Q: What does PBEsol give for a (101) film of Th2Ge (≈12-Å-thick layer)?
A: The lattice constant a is 7.326 Å, the lattice constant b is 9.454 Å, the mean distance to the nearest neighbour is 3.037 Å and the height between the outermost atoms is 9.698 Å.

Q: What does BEEF-vdW give for ordered Ga0.875Al0.125Te0.375Se0.625 (space group No. 156)?
A: The bulk modulus is 19 GPa.

Task: estimate the PBEsol result for Fr2NaAlCl6 (space group No. 225) (remark: without LO-TO splitting).
Answer: top optical phonon 330 cm⁻¹

Task: estimate the LDA result for CaGaI3 (space group No. 12) (remark: doubtful: it includes the strain energy of another functional's geometry).
Answer: energy of formation -1.37 eV per atom

Task: estimate the PBEsol result for Ca3SiO (space group Pm-3m).
Answer: longitudinal speed of sound in a polycrystal 7.151 km/s, transverse speed of sound in a polycrystal 4.485 km/s and elastic Debye temperature 539.1 K

Q: What does SevenNet-l3i5 (machine-learned potential) give for Pu4SO3F4 (space group No. 121)?
A: The highest zone-centre vibration of the computed cell is 403.0 cm⁻¹.

Task: estimate the r²SCAN result for Li2Cu2In8AsP3S8 (space group No. 6).
Answer: volume 23.4 Å³ per atom

Task: estimate the optB86b-vdW result for the BaAgSbSe3 (1 1 0) surface (space group No. 11) (11.3-Å-thick slab).
Answer: ionization potential 4.45 eV